Within PBEsol, As2Bi2Hf3Ta (P3m1) is found to have a bulk modulus of 120 GPa.
Within PET-OMat-S (machine-learned potential), VIrGe (P-42m) is found to have a bulk modulus of 180 GPa.
CuMo3 (Pm-3n) was studied in EAM (force field), where its bulk modulus equals 198 GPa.
Hg2S2SeZn (Cmc2_1) was studied in Stillinger-Weber (force field), where its bulk modulus equals 69 GPa.
Au3Co3Fe (R3m) was studied in EAM (force field), where its bulk modulus equals 167 GPa.
TaAu6Sb (P4/mmm) (on the lattice of TaPd6Sb) was studied in MACE-MPA-0 (machine-learned potential), where its bulk modulus equals 290 GPa.
Rh7Li (Fm-3m) was studied in PBEsol, where its bulk modulus equals 252 GPa.
Within rigid-ion Morse (force field), Ca2MgO3 (Immm) is found to have a bulk modulus of 128 GPa.
Within PET-OMat-S (machine-learned potential), CrRhTa2V2 (Cm) is found to have a bulk modulus of 208 GPa.
Within SevenNet-l3i5 (machine-learned potential), AgBaFTe (P4/nmm) (on the lattice of EuAgTeF) is found to have a bulk modulus of 68 GPa.
Au6NiV (P4/mmm) was studied in MACE-MPA-0 (machine-learned potential), where its bulk modulus equals 130 GPa.
Within PET-OMat-S (machine-learned potential), Ce2CuGa3Pd4 (P-4m2) is found to have a bulk modulus of 93 GPa.
Within PET-OMat-S (machine-learned potential), CsRbPdC2 (P3m1) is found to have a bulk modulus of 30 GPa.
Within PET-MAD-S 1.6 (machine-learned potential), C2GaInZr4 (R-3m) is found to have a bulk modulus of 115 GPa.
VNiGa (P63/mmc) was studied in HSE06, where its bulk modulus equals 186 GPa.
Within PBEsol, BiIn2Se (Imma) is found to have a bulk modulus of 53 GPa.
Within PBEsol, CuPd2Sc3 (P-3m1) is found to have a bulk modulus of 115 GPa.
Within PET-OMat-S (machine-learned potential), RuRh3Co2 (P3m1) is found to have a bulk modulus of 228 GPa.
Within MACE-MPA-0 (machine-learned potential), Co6Mn5Si (Immm) is found to have a bulk modulus of 175 GPa.
Within PBEsol, CdSiO3 (R-3c) (on the lattice of ZnSiO3) is found to have a bulk modulus of 361 GPa.
Al2FeIr2MnSc2 (P-4m2) was studied in PET-OMat-S (machine-learned potential), where its bulk modulus equals 139 GPa.
Within PBEsol, CaCu (Pm-3m) (on the lattice of CaZn) is found to have a bulk modulus of 28 GPa.
Within PBEsol, fcc copper is found to have a bulk modulus of 165 GPa. Experiment gives Cu (Fm-3m) a bulk modulus of 140 GPa (293 K, soft).
AgAsCsRb (P2_1/m) was studied in MACE-MPA-0 (machine-learned potential), where its bulk modulus equals 15 GPa.